{"compound": "Hf2NbN3", "space_group": "Immm", "system": "point defect V_N[0] (site 2 of 2), 30-atom cell, from the pure elements", "method": "MACE-MPA-0 (machine-learned potential)", "formation energy E_f [eV]": 2.2}
{"compound": "Hf3Sn3N8", "space_group": "R-3m", "system": "In substituting for Sn (6-fold site), 1 in 6", "method": "PBEsol", "unit-cell edge length a [Å]": 6.410, "c [Å]": 15.57, "doped-site bond distance d_avg, averaged over the 6 nearest neighbours [Å]": 2.273, "relative variation of the volume per atom [%]": 0.478}
{"compound": "ordered Ga0.5Al0.5As", "space_group": "C2", "system": "(100) surface, 8.1 Å film", "method": "PBE0@PBE", "computed energy gap [eV]": 2.4}
{"compound": "PtPdGeSi", "space_group": "Pmn2_1", "system": "(100) surface, 3.6 Å film", "method": "PBE", "work function φ [eV]": 4.8}